First-principles data

| Crystal | System | Functional | Remark | Isotropic hyperfine interaction constant of the ¹⁷O nucleus [MHz] | ¹⁷O hyperfine tensor eigenvalue closest to zero [MHz] | Principal value of A(¹⁷O) with the second-largest magnitude [MHz] | ¹⁷O hyperfine coupling A_zz (largest-magnitude principal value) [MHz] |
|---|---|---|---|---|---|---|---|
| amorphous indium gallium zinc oxide with an atomic ratio of In:Ga:Zn = 3:2:1 | O atom (neighbours Ga at 1.84 Å (which has 3 O), In at 2.05 Å (6 O), In at 2.28 Å (6 O); 3.01 Å from the defect) at an O vacancy (charge +1; the missing O was bonded to 2 In, 1 Ga and 1 Zn; nearest metals Ga at 2.0 Å, Zn at 2.5 Å, In at 2.7 Å, In at 3.1 Å and In at 3.6 Å) | HSE06 on r2SCAN geometries | not checked against measurements; a learned potential made the glass; it may ionize in a larger cell; this form is never the stable one in HSE06 | -62.1 | -54.3 | -54.6 | -77.3 |
| amorphous indium gallium zinc oxide with an atomic ratio of In:Ga:Zn = 1:3:6 | O atom (neighbours Zn at 1.96 Å (which has 3 O), Zn at 1.99 Å (4 O), Zn at 2.03 Å (4 O), Zn at 2.28 Å (5 O); 6.05 Å from the defect) at an O vacancy holding one H (charge 0; as H on metal; the missing O was bonded to 1 In and 2 Zn; nearest metals Zn at 1.8 Å, In at 2.2 Å, Zn at 2.5 Å, Zn at 2.8 Å and Zn at 3.0 Å) | DFT-r2SCAN | not checked against measurements; a learned potential made the glass; it may ionize in a larger cell; this form is never the stable one in HSE06 | -45.6 | -39.3 | -39.6 | -57.8 |
| amorphous Ga2O3 | O atom (neighbours Ga at 1.89 Å (which has 4 O), Ga at 1.93 Å (4 O), Ga at 2.00 Å (5 O); 2.53 Å from the defect) at an O vacancy (charge +1; the missing O was bonded to 3 Ga; nearest metals Ga at 1.8 Å, Ga at 1.8 Å, Ga at 2.8 Å, Ga at 3.1 Å and Ga at 3.6 Å) | LAK on r2SCAN geometries | not checked against measurements; a learned potential made the glass; this form is never the stable one in HSE06 | -106 | -89.0 | -90.0 | -138 |
| amorphous In-Ga-Zn oxide (In:Ga:Zn = 3:1:2) | O atom (neighbours Ga at 1.86 Å (which has 4 O), Zn at 2.06 Å (4 O), In at 2.12 Å (3 O), In at 2.38 Å (6 O); 4.01 Å from the defect) at an O vacancy holding one H (charge 0; as H on metal; the missing O was bonded to 3 In; nearest metals In at 2.0 Å, In at 2.2 Å, In at 2.4 Å, Zn at 3.4 Å and Zn at 3.5 Å) | DFT-r2SCAN | not checked against measurements; a learned potential made the glass; it may ionize in a larger cell; this form is never the stable one in HSE06 | -109 | -99.0 | -99.0 | -129 |
| amorphous indium gallium zinc oxide with an atomic ratio of In:Ga:Zn = 2:1:3 | O atom (neighbours Zn at 1.92 Å (which has 4 O), Ga at 2.02 Å (5 O), In at 2.26 Å (5 O), In at 2.37 Å (5 O); 2.54 Å from the defect) at an O vacancy (charge +1; the missing O was bonded to 2 In and 2 Zn; nearest metals In at 1.8 Å, Zn at 1.8 Å, Zn at 2.4 Å, In at 2.4 Å and Zn at 3.7 Å) | DFT-r2SCAN | not checked against measurements; a learned potential made the glass; it may ionize in a larger cell; this form is never the stable one in HSE06 | -39.8 | -27.9 | -28.0 | -63.4 |
| indium gallium oxide (amorphous, 1 In per 2 Ga) | O atom (neighbours Ga at 1.92 Å (which has 5 O), In at 2.12 Å (6 O), In at 2.12 Å (4 O); 4.43 Å from the defect) at an O vacancy holding one H (charge 0; as H on metal; the missing O was bonded to 1 In and 2 Ga; nearest metals Ga at 1.6 Å, Ga at 1.7 Å, In at 2.9 Å, Ga at 3.1 Å and Ga at 3.2 Å) | DFT-r2SCAN | not checked against measurements; a learned potential made the glass; this form is never the stable one in HSE06 | -47.6 | -36.5 | -36.7 | -69.6 |
| gallium zinc oxide (amorphous, 2 Ga per 1 Zn) | O atom (neighbours Ga at 1.86 Å (which has 3 O), Ga at 1.88 Å (4 O), Ga at 1.89 Å (4 O); 5.42 Å from the defect) at an O vacancy holding one H (charge 0; as H on metal; the missing O was bonded to 2 Ga and 1 Zn; nearest metals Ga at 1.9 Å, Ga at 2.0 Å, Zn at 2.1 Å, Ga at 2.6 Å and Zn at 3.1 Å) | HSE06 on r2SCAN geometries | not checked against measurements; a learned potential made the glass; this form is never the stable one in HSE06 | -64.1 | -55.5 | -55.6 | -81.4 |
| amorphous InGaZnO4 | O atom (neighbours Ga at 1.83 Å (which has 4 O), Zn at 1.91 Å (3 O), In at 2.03 Å (3 O); 2.98 Å from the defect) at an O vacancy holding one H (charge 0; as H on metal; the missing O was bonded to 3 In and 1 Zn; nearest metals In at 2.1 Å, Zn at 2.3 Å, In at 2.5 Å, In at 2.8 Å and Ga at 3.0 Å) | DFT-r2SCAN | not checked against measurements; a learned potential made the glass; this form is never the stable one in HSE06 | -37.5 | -25.0 | -25.3 | -62.1 |
| amorphous indium gallium zinc oxide with an atomic ratio of In:Ga:Zn = 1:2:1 | O atom (neighbours Ga at 1.81 Å (which has 3 O), In at 2.07 Å (5 O), Zn at 2.07 Å (4 O); 4.4 Å from the defect) at an O vacancy holding one H (charge 0; as H on metal; the missing O was bonded to 1 In, 1 Ga and 1 Zn; nearest metals Ga at 1.8 Å, In at 2.1 Å, Zn at 2.5 Å, Ga at 2.9 Å and Zn at 3.1 Å) | DFT-r2SCAN | not checked against measurements; a learned potential made the glass; it may ionize in a larger cell; this form is never the stable one in HSE06 | -33.5 | -23.2 | -23.8 | -53.6 |
| gallium zinc oxide (amorphous, 1 Ga per 5 Zn) | O atom (neighbours Ga at 1.79 Å (which has 3 O), Zn at 1.93 Å (4 O), Zn at 2.04 Å (4 O); 2.87 Å from the defect) at an O vacancy (charge +1; the missing O was bonded to 1 Ga and 2 Zn; nearest metals Ga at 1.8 Å, Zn at 1.9 Å, Zn at 2.0 Å, Zn at 3.2 Å and Ga at 3.2 Å) | LAK on r2SCAN geometries | not checked against measurements; a learned potential made the glass; this form is never the stable one in HSE06 | -27.9 | -15.1 | -15.6 | -52.9 |
| amorphous indium gallium zinc oxide with an atomic ratio of In:Ga:Zn = 1:3:2 | O atom (neighbours Ga at 1.87 Å (which has 4 O), Zn at 2.01 Å (5 O), In at 2.14 Å (4 O); 5.27 Å from the defect) at an O vacancy holding one H (charge 0; as H on metal; the missing O was bonded to 2 Ga and 1 Zn; nearest metals Ga at 1.9 Å, Zn at 1.9 Å, Ga at 2.5 Å, Ga at 3.2 Å and In at 3.4 Å) | DFT-r2SCAN | not checked against measurements; a learned potential made the glass; this form is never the stable one in HSE06 | -107 | -89.0 | -89.0 | -142 |
| indium gallium oxide (amorphous, 1 In per 5 Ga) | O atom (neighbours Ga at 1.83 Å (which has 4 O), Ga at 1.86 Å (3 O), In at 2.15 Å (6 O); 2.68 Å from the defect) at an O vacancy (charge +1; the missing O was bonded to 3 Ga; nearest metals Ga at 1.8 Å, Ga at 2.2 Å, Ga at 2.2 Å, Ga at 2.7 Å and Ga at 3.4 Å) | HSE06 on r2SCAN geometries | not checked against measurements; a learned potential made the glass; this form is never the stable one in HSE06 | -74.8 | -63.8 | -64.5 | -96.1 |
| amorphous indium gallium zinc oxide with an atomic ratio of In:Ga:Zn = 2:2:1 | O atom (neighbours Zn at 1.95 Å (which has 4 O), Ga at 1.97 Å (6 O), Zn at 2.03 Å (4 O), In at 2.24 Å (6 O); 2.54 Å from the defect) at interstitial H (charge 0; as H on metal; nearest metals Zn at 2.0 Å, Zn at 2.1 Å, Ga at 2.8 Å, Zn at 2.9 Å and Ga at 3.0 Å) | DFT-r2SCAN | a learned potential made the glass; this form is never the stable one in HSE06 | -33.0 | -22.8 | -22.9 | -53.3 |
| amorphous Ga-Zn oxide (Ga:Zn = 1:1) | O atom (neighbours Ga at 1.86 Å (which has 5 O), Zn at 1.92 Å (4 O), Zn at 1.95 Å (3 O); 5.43 Å from the defect) at an O vacancy holding one H (charge 0; as H on metal; the missing O was bonded to 2 Ga and 2 Zn; nearest metals Zn at 1.9 Å, Zn at 2.0 Å, Ga at 2.4 Å, Ga at 2.4 Å and Zn at 3.1 Å) | HSE06 on r2SCAN geometries | not checked against measurements; a learned potential made the glass; this form is never the stable one in HSE06 | -46.7 | -37.0 | -37.3 | -65.9 |
| amorphous Ga-Zn oxide (Ga:Zn = 1:2) | O atom (neighbours Zn at 1.97 Å (which has 4 O), Zn at 2.03 Å (4 O), Zn at 2.04 Å (4 O), Zn at 2.14 Å (4 O); H at 2.28 Å; 2.28 Å from the defect) with the most spin in its sphere at interstitial H (charge 0; as H on metal; nearest metals Zn at 1.7 Å, Zn at 1.8 Å, Zn at 1.9 Å, Zn at 2.8 Å and Zn at 3.5 Å) | DFT-r2SCAN | a learned potential made the glass; the structure isn't a minimum in HSE06; this form is never the stable one in HSE06 | -59.0 | -23.0 | -24.0 | -129 |
| amorphous indium gallium zinc oxide with an atomic ratio of In:Ga:Zn = 2:1:2 | O atom (neighbours Ga at 1.86 Å (which has 3 O), Zn at 2.12 Å (5 O), In at 2.20 Å (5 O), In at 2.20 Å (6 O); 2.69 Å from the defect) at an O vacancy (charge +1; the missing O was bonded to 2 Ga and 1 Zn; nearest metals Ga at 1.6 Å, Ga at 1.9 Å, Zn at 2.1 Å, Zn at 3.0 Å and In at 3.2 Å) | DFT-r2SCAN | not checked against measurements; a learned potential made the glass; this form is never the stable one in HSE06 | -41.5 | -32.7 | -32.9 | -58.9 |
| amorphous indium gallium zinc oxide with an atomic ratio of In:Ga:Zn = 1:1:4 | O atom (neighbours Ga at 1.82 Å (which has 3 O), Ga at 1.89 Å (4 O), Zn at 2.03 Å (5 O); 2.74 Å from the defect) at an O vacancy (charge +1; the missing O was bonded to 1 In, 1 Ga and 1 Zn; nearest metals Ga at 1.7 Å, In at 2.1 Å, Zn at 2.4 Å, In at 3.5 Å and In at 3.5 Å) | HSE06 on r2SCAN geometries | not checked against measurements; a learned potential made the glass; it may ionize in a larger cell; this form is never the stable one in HSE06 | -98.0 | -87.0 | -88.0 | -120 |
| amorphous indium gallium zinc oxide with an atomic ratio of In:Ga:Zn = 3:1:1 | O atom (neighbours Zn at 2.03 Å (which has 4 O), Ga at 2.14 Å (4 O), In at 2.20 Å (4 O), In at 2.26 Å (6 O); 2.7 Å from the defect) at an O vacancy (charge +1; the missing O was bonded to 2 In and 1 Ga; nearest metals Ga at 1.8 Å, In at 2.0 Å, In at 2.9 Å, In at 3.3 Å and Zn at 3.3 Å) | DFT-r2SCAN | not checked against measurements; a learned potential made the glass; this form is never the stable one in HSE06 | -162 | -141 | -143 | -202 |
| amorphous indium gallium zinc oxide with an atomic ratio of In:Ga:Zn = 1:4:1 | O atom (neighbours Ga at 1.87 Å (which has 4 O), Ga at 1.89 Å (3 O), Ga at 2.00 Å (4 O); 2.84 Å from the defect) at an O vacancy (charge +1; the missing O was bonded to 3 Ga; nearest metals Ga at 1.7 Å, Ga at 1.9 Å, Ga at 2.6 Å, Zn at 3.4 Å and Ga at 3.4 Å) | LAK on r2SCAN geometries | not checked against measurements; a learned potential made the glass; this form is never the stable one in HSE06 | -66.0 | -48.0 | -49.0 | -101 |
| indium zinc oxide (amorphous, 1 In per 5 Zn) | O atom (neighbours Zn at 2.00 Å (which has 4 O), Zn at 2.04 Å (4 O), Zn at 2.16 Å (4 O), In at 2.19 Å (5 O); 2.37 Å from the defect) at interstitial H (charge 0; as H on metal; nearest metals Zn at 1.6 Å, Zn at 1.8 Å, In at 2.7 Å, Zn at 2.9 Å and Zn at 2.9 Å) | LAK on r2SCAN geometries | a learned potential made the glass; the structure isn't a minimum in HSE06; this form is never the stable one in HSE06 | -45.5 | -24.7 | -25.0 | -86.6 |
| indium zinc oxide (amorphous, 1 In per 2 Zn) | O atom (neighbours Zn at 2.00 Å (which has 4 O), Zn at 2.10 Å (4 O), In at 2.13 Å (5 O), In at 2.24 Å (6 O); 2.61 Å from the defect) at interstitial H (charge 0; as H on metal; nearest metals Zn at 1.7 Å, Zn at 1.8 Å, Zn at 2.5 Å, Zn at 3.1 Å and In at 3.3 Å) | HSE06 on r2SCAN geometries | a learned potential made the glass; the structure isn't a minimum in HSE06; this form is never the stable one in HSE06 | -14.0 | 0.8 | 1.2 | -43.9 |
| amorphous indium gallium zinc oxide with an atomic ratio of In:Ga:Zn = 5:1:6 | O atom (neighbours Zn at 1.98 Å (which has 4 O), Zn at 2.00 Å (4 O), In at 2.14 Å (4 O), In at 2.23 Å (6 O); 3.18 Å from the defect) at an O vacancy (charge +1; the missing O was bonded to 2 In and 2 Zn; nearest metals In at 1.7 Å, In at 2.1 Å, Zn at 2.4 Å, Zn at 2.7 Å and Zn at 2.9 Å) | HSE06 on r2SCAN geometries | not checked against measurements; a learned potential made the glass; it may ionize in a larger cell; this form is never the stable one in HSE06 | -49.9 | -37.6 | -37.8 | -74.5 |
| amorphous indium gallium zinc oxide with an atomic ratio of In:Ga:Zn = 2:3:1 | O atom (neighbours Ga at 1.85 Å (which has 4 O), Zn at 1.94 Å (4 O), Zn at 2.04 Å (4 O), In at 2.39 Å (4 O); 2.77 Å from the defect) at an O vacancy (charge +1; the missing O was bonded to 2 In, 1 Ga and 1 Zn; nearest metals Zn at 1.6 Å, In at 1.9 Å, In at 2.4 Å, Ga at 2.6 Å and Ga at 3.7 Å) | LAK on r2SCAN geometries | not checked against measurements; a learned potential made the glass; it may ionize in a larger cell; this form is never the stable one in HSE06 | -106 | -96.0 | -96.0 | -125 |
| gallium zinc oxide (amorphous, 5 Ga per 1 Zn) | O atom (neighbours Ga at 1.83 Å (which has 4 O), Ga at 1.88 Å (3 O), Zn at 2.09 Å (4 O); 2.89 Å from the defect) at an O vacancy (charge +1; the missing O was bonded to 3 Ga; nearest metals Ga at 1.6 Å, Ga at 2.3 Å, Ga at 2.5 Å, Ga at 2.9 Å and Ga at 3.3 Å) | LAK on r2SCAN geometries | not checked against measurements; a learned potential made the glass; it may ionize in a larger cell; this form is never the stable one in HSE06 | -66.3 | -55.5 | -55.6 | -87.7 |
| amorphous indium gallium zinc oxide with an atomic ratio of In:Ga:Zn = 4:1:1 | O atom (neighbours Zn at 1.94 Å (which has 4 O), In at 2.11 Å (5 O), In at 2.17 Å (6 O), In at 2.17 Å (6 O); 2.59 Å from the defect) at interstitial H (charge 0; as H on metal; nearest metals Zn at 1.7 Å, In at 2.7 Å, In at 2.7 Å, In at 2.8 Å and In at 3.0 Å) | HSE06 on r2SCAN geometries | a learned potential made the glass; this form is never the stable one in HSE06 | -20.2 | -10.4 | -10.8 | -39.5 |
| amorphous In-Zn oxide (In:Zn = 1:1) | O atom (neighbours Zn at 1.93 Å (which has 3 O), In at 2.06 Å (5 O), Zn at 2.08 Å (4 O); 2.64 Å from the defect) at an O vacancy (charge +1; the missing O was bonded to 3 In and 1 Zn; nearest metals Zn at 1.8 Å, In at 2.1 Å, In at 2.1 Å, In at 2.9 Å and In at 3.1 Å) | DFT-r2SCAN | not checked against measurements; a learned potential made the glass; it may ionize in a larger cell; this form is never the stable one in HSE06 | -30.5 | -17.0 | -17.3 | -57.1 |
| amorphous In-Ga-Zn oxide (In:Ga:Zn = 1:1:2) | O atom (neighbours Ga at 1.83 Å (which has 3 O), Zn at 2.01 Å (4 O), In at 2.23 Å (6 O), Zn at 2.50 Å (5 O); 2.92 Å from the defect) at an O vacancy (charge +1; the missing O was bonded to 1 Ga and 2 Zn; nearest metals Ga at 1.9 Å, Zn at 2.1 Å, Zn at 2.5 Å, Zn at 3.2 Å and Ga at 3.3 Å) | DFT-r2SCAN | not checked against measurements; a learned potential made the glass; this form is never the stable one in HSE06 | -39.6 | -29.6 | -29.7 | -59.5 |